crystal & symmetry & system & method & result \\
\hline
triclinic Ba$_{2}$Fe(BO$_{3}$)$_{2}$ & No. 2 & at 600 kelvin & r²SCAN+U & lattice thermal conductivity (a) 1.6 W/(m K); lattice thermal conductivity (b) 1.4 W/(m K); lattice thermal conductivity (c) 1.0 W/(m K) \\
h-MnInO$_{3}$ & No. 185 & at 600 kelvin & r²SCAN+U & lattice thermal conductivity 3.1 W/(m K); isotopically pure lattice thermal conductivity 3.1 W/(m K); lattice thermal conductivity in 100 nm grains 2.5 W/(m K); lattice thermal diffusivity 0.91 mm²/s; isochoric heat capacity 3.34 MJ/(m³ K); heat capacity weighted anharmonic linewidth percent of frequency 6.5 \\
tetragonal CoGa$_{2}$S$_{4}$ & No. 121 & at 600 kelvin & DFT-r2SCAN & lattice thermal conductivity (a) 8.3 W/(m K); lattice thermal conductivity (b) 8.3 W/(m K); lattice thermal conductivity (c) 7.7 W/(m K) \\
rhombohedral Bi$_{2}$Sb$_{2}$S$_{3}$ & No. 166 & at 300 kelvin & r²SCAN+rVV10 & lattice thermal conductivity 2.4 W/(m K); isotopically pure lattice thermal conductivity 2.4 W/(m K); lattice thermal conductivity in 100 nm grains 1.9 W/(m K); lattice thermal diffusivity 1.7 mm²/s; isochoric heat capacity 1.43 MJ/(m³ K); heat capacity weighted anharmonic linewidth percent of frequency 3.5 \\